* (001)-oriented Au$_3$Ni surface (P4/mmm): r2SCAN+rVV10 surface energy 1.47 J/m2
* CNb$_2$Sn MAX phase (P6$_3$/mmc): the Boltzmann equation for a metal (on r2SCAN's electron-phonon coupling, with PBEsol's spin-orbit correction) mean free path of electrons at 300 K in r2SCAN, with any correction for spin-orbit coupling 6.8 nm, phonon-limited resistivity at 300 K in r2SCAN, with any correction for spin-orbit coupling 18.06 μΩ cm, resistivity at 300 K of a square wire 8 nm wide in r2SCAN, with any correction for spin-orbit coupling 23.7 μΩ cm, Drude lifetime of the electrons at 300 K in r2SCAN, with any correction for spin-orbit coupling 9.2 fs, ratio of the highest to the lowest resistivity by direction 2.24, phonon-limited resistivity at 300 K along the best direction 14.73 μΩ cm
* MgMnTe$_2$ (P$\bar{4}$m2): r2SCAN+rVV10 free path beyond which half of the heat is carried at 300 K by the Boltzmann equation in r2SCAN 232.0 nm, share of the heat-carrying phonons' scattering that is by four-phonon collisions at 300 K by the Boltzmann equation in r2SCAN 31.0 %
* (110)-oriented Nb$_5$Ti surface (Cmmm): r2SCAN work function 3.82 eV
* AgCu$_2$S$_4$Ta (P$\bar{4}$2m): r2SCANh net magnetic moment 0.00 μB/atom
* Mg2V2O7 (C2/c): HSE06 calculated band gap 4.84 eV
* HfO$_4$W (I4$_1$/amd), temperature: 300: Boltzmann equation in the hybrid HSE06 mean width of the phonons, as a share of their frequency, at 300 K by the Boltzmann equation in HSE06 2.11 %, share of the lattice thermal conductivity that is tunnelling between modes at 300 K by the Boltzmann equation in HSE06 6.59 %
* (010)-oriented Li$_5$O$_5$Ta surface (C2/m): r2SCAN+rVV10 ionization energy 5.73 eV